1. α-bismuth triselenide, nickel in an interstitial position: hybrid DFT (HSE06) distance between Ni and its nearest neighbor Se in the +2 charge state 2.63 Å, distance between Ni and its nearest neighbor Se in the +1 charge state 2.39 Å